Within r2SCAN on r2SCAN+rVV10 geometries, one H2 molecule in amorphous SiO2 of low density (at one cell's bottleneck, in a ring of 8 Si and 8 O atoms, centred 2.79 Å from the nearest atom of the undisturbed glass, closest contact H to O 2.58 Å) (remark: not checked against measurements; the glass is a bond-switching model) is found to have a permeation energy barrier ΔE_perm (top of the easiest pathway through the glass, with the free gas as zero) of 0.02 eV and a migration energy Em (deepest site to the peak of the lowest-barrier path across the glass) of 0.07 eV.